With rVV10, we obtain for C6H4S4 (P-1) (at a pressure of 1.5 GPa) (remark: doubtful) an electron effective mass of 2.67 electron masses.
With HSE06, we obtain for calcium metastannate (R-3) (biaxially strained by -4.5% in the (0001) plane) an electron effective mass of 0.39 electron masses.
With rev-vdW-DF2, we obtain for ZrS3 (P21/m) an electron effective mass of 0.78 electron masses.
Calculations on a nanosheet of stannous telluride with r2SCAN yield an electron effective mass of 0.09 electron masses.
With HSE06, we obtain for K3AsP2 (C2/c) an electron effective mass of 1.98 electron masses.
Calculations on Zn2Al2N2SO (Pm) with r2SCAN yield an electron effective mass of 0.27 electron masses.
With TASK, we obtain for Ga2Al2NP3 (Cm) an electron effective mass of 0.33 electron masses.
With HSEsol, we obtain for Pb2SeS (P-4m2) an electron effective mass of 0.42 electron masses.
Calculations on BeHg3S4 (P-43m) (+1.2% biaxial strain in the (001) plane) with r2SCAN yield an electron effective mass of 0.11 electron masses.
Calculations on orthorhombic barium silicide with PBEsol yield an electron effective mass of 0.33 electron masses.
With r2SCAN, we obtain for Pb2Hf2ZrO8 (C2/m) (at a pressure of 5 GPa) (remark: doubtful) an electron effective mass of 2.36 electron masses.
Calculations on SrAu2GeS2Se2 (P21212) (P21212 atomic arrangement with 54% mixed pairs) with r2SCAN yield an electron effective mass of 0.45 electron masses.